{"compound": "SrNiAuAg", "space_group": "R3m", "method": "DFT (PBEsol)", "Debye characteristic temperature from elastic data [K]": 197.1}
{"compound": "AuAg2Zn", "space_group": "P4/mmm", "system": "on the lattice of AuCu2Zn", "method": "r²SCAN+SOC", "calculated band gap [eV]": 0.00}
{"compound": "Mg₂ZnO₃", "space_group": "I4/mmm", "system": "under 16 GPa", "method": "HSE06+BSE", "refractive index n at 589 nm with electron-hole interaction": 1.861}
{"compound": "AgNa₂YCl₆", "space_group": "R3", "method": "DFT (LDA)", "heat of formation [eV atom⁻¹]": -1.90}
{"compound": "K₂VMnF₆", "space_group": "Fm3̄m", "method": "PBEsol+U", "Poisson's ratio (Hill)": 0.304, "longitudinal acoustic velocity (polycrystalline average) [km s⁻¹]": 5.687, "v_t (polycrystal) [km s⁻¹]": 3.016, "Debye characteristic temperature from elastic data [K]": 411.4}
{"compound": "SrMoF6", "space_group": "I4/m", "system": "+2% uniaxial strain along [110], other dimensions held", "method": "DFT (r2SCAN)", "average nearest-neighbor distance ⟨d_NN⟩ [Å]": 2.014, "distance from strontium to the closest atom in its first coordination shell [Å]": 2.397, "longest Sr bond length in the first coordination shell [Å]": 2.509}
{"compound": "CrB-type YGe", "system": "uniaxially strained by -3.6% along [100]", "method": "DFT (r2SCAN)", "mean atomic volume [A^3/atom]": 22.5}
{"compound": "YScCuAg", "space_group": "F-43m", "method": "vdW-DF3-opt1", "heat of formation [eV atom⁻¹]": -0.28}